Calculated properties

1. Au2ZrSc3 (P4/mmm): DFT-r2SCAN formation energy -0.59 eV per atom
2. SbAlBr6 (C2/m): AK13 (remark: doubtful) hole mass (harmonic mean over directions) 3.707 m_e
3. ZnHg2MgTe4 (R3m), R3m order with 10% unlike pairs: DFT-r2SCAN volume 33.3 Å³ per atom
4. MnS6F2 (C2/m), spins ferromagnetic: r²SCAN+rVV10 volume 18.4 Å³ per atom
5. AgPd2Sr2 (C2/c): PET-OMAD-S (machine-learned potential) elastic Debye temperature 210.3 K
6. UNi2In (Fm-3m), +2.4% biaxial strain in the (001) plane: DFT-r2SCAN lowest optical phonon at the zone centre (negative if imaginary) -69.40 cm⁻¹
7. Sb2InSn (P4/mmm): DFT-HSE06 lowest optical phonon at the zone centre (negative if imaginary) 24.71 cm⁻¹
8. In3PtPd2Ta3 (P-62m): DFT-PBEsol lowest optical phonon at the zone centre (negative if imaginary) 55.58 cm⁻¹
9. Sr4CaZn (P4/mmm): rev-vdW-DF2 formation energy -0.07 eV per atom
10. Sn2Si4GeC (Pm), at 4.5 GPa: DFT-r2SCAN longest distance from Si to its first shell of neighbours 2.586 Å, change in volume -4.789 %
11. HgN3 (P21/c), at 1.5 GPa: r²SCAN+D3(BJ) electron effective mass 1.35 electron masses
12. InSiTe3, atomically thin sheet, +3% biaxial strain in its plane: GLLB-SC hole mass (harmonic mean over directions) 0.413 m_e
13. CrN (I4/mmm), +1% biaxial strain in the (110) plane: DFT-r2SCAN density of states within about 0.4 eV of the Fermi level 0.133 states/eV per atom, largest spin moment on one atom 2.677 μB, energy relative to the unstrained cell 3.533 meV/atom, mean in-plane stress, positive in tension 6.678 GPa; vs lab value: unstrained CrN (orthorhombic, Pnma): ordered moment 2.4 μB (for Cr)
14. ZrSnTe10 (Amm2), at 6 GPa: r²SCAN+rVV10 volume 29.1 Å³ per atom
15. GaIn2P3 (Immm): DFT-r2SCAN density of states within about 0.2 eV of the Fermi level 0.516 states/eV per atom
16. SnKP (P63mc): DFT-PBEsol (remark: doubtful) electron effective mass 0.31 electron masses
17. Mn4P3 (C2/m): DFT-r2SCAN density of states within about 0.4 eV of the Fermi level 0.523 states/eV per atom, spin polarisation near the Fermi level -18.35 %, largest spin moment on one atom 3.330 μB
18. Y2CN2O2 (P-3m1): SevenNet-l3i5 (machine-learned potential) formation energy -2.20 eV per atom
19. Hg2PdNi (P4/mmm): PET-OMat-S (machine-learned potential) formation energy 0.06 eV per atom
20. C2H6N10S2 (P-1), at 1.5 GPa: mBEEF computed band gap 2.42 eV
21. Cd3Ag2Zn2P4 (P-3m1): DFT-r2SCAN formation energy 0.05 eV per atom
22. ZrBa6O8 (Fm-3m), +4.5% shear strain between [110] and [001]: WC computed band gap 2.52 eV
23. Zr3GeP (P-1): DFT-PBEsol volume 19.4 Å³ per atom
24. TaRuGe (P-6m2): DFT-r2SCAN elastic constant C13 105.3 GPa, elastic constant C33 421.1 GPa, elastic constant C44 67.04 GPa, Poisson's ratio (Hill average) 0.327, longitudinal speed of sound in a polycrystal 5.289 km/s, transverse speed of sound in a polycrystal 2.680 km/s
25. Ni5Ru3 (Cmmm): DFT-r2SCAN density of states within about 0.2 eV of the Fermi level 1.478 states/eV per atom
26. Cu2SnSiP4 (I-4): DFT-PBEsol volume 19.1 Å³ per atom
27. Hg6TeS5 (P31m): PET-OMat-S+D3(BJ) (machine-learned potential) (remark: without LO-TO splitting) highest zone-center phonon 272 cm⁻¹
28. Sc2ZnCoGa4 (Amm2): DFT-PBEsol computed band gap 0.00 eV
29. HgAsP (C2): DFT (LDA) (remark: doubtful) density of states within about 0.2 eV of the Fermi level 0.307 states/eV per atom
30. Cd6S2SeTe3 (Cm), +2% biaxial strain in the (001) plane: AM05 volume 31.0 Å³ per atom
31. Co3PdGeSi3 (R3): DFT-r2SCAN lattice constant a 6.380 Å, lattice constant c 8.006 Å, density 7.769 g/cm³, mean distance to the nearest neighbour 2.341 Å, shortest distance from Pd to its first shell of neighbours 2.429 Å, longest distance from Pd to its first shell of neighbours 2.823 Å
32. In2TlCsICl3 (P1), P1 order with 45% unlike pairs: DFT-PBEsol mean electronic relative permittivity 4.899, long-wavelength refractive index (mean over directions) 2.213